1. LaRu2PN [Cmcm]: DFT (r2SCAN) R(450 nm) 47 %, R(550 nm) 53 %, R(633 nm) 56 %, R(650 nm) 55 %